Computed values

Task: estimate the r2SCAN result for one additional O atom incorporated in an amorphous Ni$_{60}$Nb$_{40}$ matrix (mean value for the set of cells) (remark: not checked against measurements; an unconverged hop may be higher; a learned potential made the glass).
Answer: zero-point correction to the activation energy of permeation (from triplet O2 gas) 0.01 eV